Simulation summary

Compound; Space group; Case; Theory; Remark; Result
zircon (ZrSiO4); -; Al_Si–F_O, charge -1, spin 1/2, about Cs symmetry, nucleus: Al with 3 O at 1.70 to 1.71 Å and 1 F at 1.74 Å, part of the defect, 3.86 Å from the atom with the most spin; PBEsol on HSE06 geometries; -; spin density integrated over the atom's Voronoi cell 0.000 electrons
intermediate formed when Ti(CH3)3I undergoes gas-phase ligand exchange with Al(CH3)3 to yield Ti(CH3)4 and Al(CH3)2I; -; singlet, containing both reactant and product bonds, off the reaction pathway; ωB97X-D3(BJ); -; "ΔS(298 K, 1 bar) relative to separated reactants -204.7 J/(mol K); r(Ti–Al) for the extra bond linking the two reactants 2.77 angstrom; Ti-Al Mayer bond order (extra bond between the reactants) 0.19; r(Ti–C) for the extra bond linking the two reactants 2.81 angstrom; Ti-C Mayer bond order (extra bond between the reactants) 0.19; total Hirshfeld charge of the reactant 1 fragment 0.00 e"
zinc blende GaAs; -; Ga_As–V_As, charge +2, spin 1/2, about Cs symmetry, nucleus: Ga with 1 Ga at 2.35 Å and 2 As at 2.43 to 2.44 Å, 2.35 Å from the atom with the most spin; PBEsol on HSE06 geometries; "probably depends on the cell's size; the isotropic part lacks core polarization"; "isotropic hf interaction constant a of ⁶⁹Ga -43.7 MHz; axial hyperfine coupling constant b of ⁶⁹Ga (with A∥ = a + 2b) -1.15 MHz"
ZrHfO4; Pc, No. 7; Y_Zr–H_i, total magnetic moment 1 μB for q = -1 and 0 μB for q = -2, metastable configuration at q = -1; r2SCAN meta-GGA; "one charge is never the lowest (negative U); the host also self-traps holes; from an extrapolated curve; such barriers missed their lab check, and real ones can be far lower"; classical h⁺ capture barrier (CCD curve crossing, q_initial = -2) 0.01 eV
aqueous [RuO2(H2PO4)(OH)(H2O)]; -; "trigonal bipyramidal, singlet, ligand bound by 1 phosphoryl O, protonated at phosphoryl O ×2; ligand, in any protonation state: phosphate"; ωB97M-V/SMD//B3LYP-D4 with no outer waters; a closed shell was kept, though an open one is lower; "Wiberg bond order between Ru and the ligand's phosphoryl O 0.43; min. Wiberg BO for Ru–O(oxo) 1.49; WBI_max(Ru=O) 1.50; bond order between ruthenium and coordinated OH⁻ from Wiberg analysis 0.76; Ru–O(water) Wiberg bond order 0.27"
reaction Ir(EtCp)(chd)* → Ir(cyclo[CH2CHCHCHCHCH])(EtCp)* + H* on Ir(211); -; chd: 1,3-cyclohexadiene; harmonic transition-state theory on rev-vdW-DF2; "this method missed its lab check on barriers; an adsorbate's ring lies on the surface, and has nearly left its metal; DFT didn't follow the whole path"; "log10(k_f/s⁻¹) at 200 °C 11.3; log10(k_f/s⁻¹) at 300 °C 11.5; log10(k_f/s⁻¹) at 400 °C 11.7; log10 of the reverse rate coefficient in s⁻¹ per surface site at 300 °C, for unit coverages of the reacting species -0.4"
4H-SiC; P63mc; F on C's site next to a vacancy of C, on the hexagonal site of C and the quasi-cubic site of C, net spin 1 μB at charge +2 and 0 μB at charge +1, in a metastable form at charge +2; DD-r2SCAN; "it has rearranged away from the named sites; such values missed their lab check"; "vertical PL energy, conduction band electron captured by the defect at q = +2 2.00 eV; vertical excitation energy from the defect level to the CBM, initial charge state +1 3.25 eV; E_em^vert (h⁺ capture, initial q = +1) 0.26 eV; vertical valence-band-to-defect transition energy, initial charge +2 1.50 eV"
H3PO4-mediated Ge–O bond scission in the SiGe model cluster GeH(SiH3)2-OH in water; -; 3 extra explicit H2O, [etchant] = 1 M, associative pathway; ωB97M-V/C-PCM//B3LYP-D4; "this method missed its lab check; no saddle was found, so a constrained structure stands in for it"; relative free energy of TS2 at 25 °C (Ge-O cleavage, separated reactants taken as zero) 3.8 kJ mol⁻¹
interstitial H in amorphous Ga-Sn-Zn oxide (Ga:Sn:Zn = 1:2:4); -; mean over sites; HSE06 (relaxed in HSE06); "a learned potential made the glass; not checked against measurements; leaves out levels buried in the valence band, so may be too shallow"; occupied single-particle defect level vs. conduction band minimum, q = -1, hydroxyl adjacent to two trapped electrons -1.27 eV
elementary step MoO2I2* → MoOI2* + O* on CO-covered Mo(321) with 7.2 preadsorbed CO per nm²; -; slab cell with a surface area of 1.11 nm²; harmonic transition-state theory on optB88-vdW//rev-vdW-DF2; "the same calculation in rev-vdW-DF2 missed its lab check on clean surfaces' barriers; the layer rearranges into a higher form than its reference, and a lower one may exist; it may split as it lands; the saddle has no imaginary mode on a rigid slab; the surface itself rearranges; may be too fast, as any rise to the separated fragments isn't counted"; "log10(k_f/s⁻¹) at 200 °C 9.6; log10(k_f/s⁻¹) at 300 °C 10.1; log10(k_f/s⁻¹) at 400 °C 10.5"
bare silicon (100) with p(2×2) dimer buckling; -; one impact of a neutral 50 eV Kr atom, incidence: normal, impact parameters: 1.79 Å (first-layer Si) and 0.84 Å (Si, 1.4 Å deep), slab temperature: 0 K, depth origin: topmost host atom, positive downward; r2SCAN molecular dynamics; one trajectory, not a mean; "E_kin of the projectile at 38.1 fs 30.69 eV; E_kin of the projectile at 39.6 fs 28.63 eV; E_kin of the projectile at 116.7 fs 1.61 eV; E_kin of the projectile at 314.7 fs 1.48 eV; E_kin of the projectile at 524.7 fs 1.28 eV; E_kin of the projectile at 704.7 fs 1.42 eV"
adsorbate-free InAs(110); -; "reaction H2Se(g) → SeH* + H* (dissociative adsorption; SeH goes to the In atom and H to the As atom) at two bonded surface atoms (bare In and bare As), in-plane supercell area 1.57 nm²"; r2SCAN+rVV10; not checked against measurements; "E_ads before reaction (negative = bound) -0.84 eV; overall reaction energy, from the separated reactants to the product -1.07 eV"
amorphous In-Zn oxide (In:Zn = 2:1); -; "O atom (of a hydroxyl; neighbours Zn at 2.14 Å (which has 5 O), In at 2.17 Å (6 O), In at 2.22 Å (6 O); H at 0.980 Å; 0.98 Å from the defect) at interstitial H (charge +1; as a hydroxyl; nearest metals In at 2.6 Å, In at 2.6 Å, Zn at 2.7 Å, Zn at 2.8 Å and Zn at 3.0 Å), 1 eV broadening, energy scale calibrated to ZnO's measured peak"; LAK with a full core hole on r2SCAN geometries; "such values missed their lab check; a learned potential made the glass; includes a lasting rearrangement of the glass"; "photon energy at which the O K-edge absorption cross section first reaches 0.25 Mb 533.72 eV; absorption-weighted mean photon energy ⟨E⟩ at the O K edge from 528 to 548 eV 539.21 eV; O K-edge XAS peak position (1st of 2 peaks) 536.3 eV; O K-edge NEXAFS peak energy (2nd peak out of 2) 541.5 eV"
aqueous-phase Ge–F bond cleavage in [GeF4-F]⁻ by H2O with assistance from HF; -; 3 extra explicit H2O, [etchant] = 1 M, associative pathway; ωB97M-V/C-PCM//B3LYP-D4; this method missed its lab check; "Gibbs free energy barrier at 25 °C (largest rise from the reactants or any preceding minimum, including off-path minima) 64.8 kJ mol⁻¹; log10 k (Eyring, per bond, k in s⁻¹, 25 °C, 1 M etchant) 1.4"
amorphous InGaO_x (In/Ga = 3/1); -; "O atom (bonded to 3 In and 1 Ga; 3.16 Å from the defect) at interstitial H (charge +1; as a hydroxyl; nearest metals Ga at 2.5 Å, In at 2.5 Å, Ga at 2.7 Å, In at 2.7 Å and Ga at 3.0 Å)"; HSE06 on r2SCAN geometries; "such values missed their lab check; a learned potential made the glass; includes a lasting rearrangement of the glass"; ¹⁷O quadrupole coupling constant (C_Q) -1.86 MHz
Ag; Fm-3m, No. 225; dissolved Li; r2SCAN meta-GGA; this method missed its lab check on differences between solutes; equilibrium E_a for diffusion via vacancies, from the ground-state site 1.45 eV